Calculated properties

r2SCAN+U gives Al3VO6 (R3, No. 146) a bulk modulus of 246 GPa. r2SCAN predicts that spinel MgRh2O4 (Fd-3m) has a bulk modulus of 188 GPa. r2SCAN gives Cu3H2 (R-3c, No. 167) a bulk modulus of 150 GPa. r2SCAN predicts that TiRe2Al (Fm-3m, No. 225) has a bulk modulus of 237 GPa.